[r2SCAN meta-GGA] Cl4GaLi (I-4, tetragonal) (remark: doubtful: it relaxed to a cell whose proportions differ from the given one's by over 8%): volume = 26 A^3/atom
[vdW-DF2] Hg5Se4Te (Immm, orthorhombic): volume = 28 A^3/atom